Simulation summary

* SrLaBi in #139: DFT-r2SCAN (remark: the magnetic order is undecided) net magnetic moment μ 0.24 μ_B/atom
* Mg<sub>3</sub>MoN<sub>4</sub> in #31: Kwant, on bands from HSE06 with spin-orbit coupling (remark: or less) tunneling current density at 0.3 V reverse bias -6 log₁₀ of A/cm²
* antifluorite potassium telluride(331) slab: r2SCAN+rVV10 surface energy σ 0.27 J/m²
* ScMgMo in P4/nmm: r2SCAN, for the best-conducting or the mean polarisation energy ħω_pl of the lowest plasma resonance (highest-conductivity or mean polarisation) 11.13 eV
* ordered Ge<sub>0.5</sub>Si<sub>0.5</sub>O<sub>2</sub> in #82: AMSET without the carriers' screening of phonons (r2SCAN's bands fitted to HSE06's, with spin-orbit coupling) n-type carrier mobility at 600 K computed with AMSET 13 cm²/(V s), AMSET power factor at 600 K and optimal electron doping 1.6 μW/(cm K²), Seebeck coefficient calculated with AMSET at 600 K and an electron concentration of 10¹⁹ cm⁻³ -276 μV K⁻¹, maximum n-type thermoelectric figure of merit at 600 K for an assumed κ<sub>L</sub> 0.09, AMSET-calculated n-type mobility at 600 K along the axis with the second-highest mobility 13 cm²/(V s), inverse electron lifetime due to polar phonons in the impurity-free crystal at 600 K 225.7 per ps
* stannite Cu<sub>2</sub>HgGeS<sub>4</sub> in #121: DFT-r2SCAN λ (r2SCAN, 0.1 holes/atom) 0.25, logarithmic average phonon frequency ω<sub>log</sub> at 0.1 holes per atom in r2SCAN 13.7 meV, superconducting T<sub>c</sub> from an anisotropic r2SCAN calculation at a hole concentration of 0.1 per atom 0.0 K, r2SCAN-calculated critical temperature for superconductivity at a hole doping level of 0.1 per atom 0.0 K
* CaAl<sub>2</sub>As<sub>2</sub>O<sub>7</sub> in #155: DFT-HSE06 formation energy -2.38 eV/atom
* Mg<sub>5</sub>SbI<sub>4</sub> in #87: r2SCAN+rVV10 ρ 4.18 g/cm3, energy above the convex hull of competing phases 380 meV/atom, cohesive energy 2.25 eV/atom, D(E<sub>F</sub>) 0.40 per eV per atom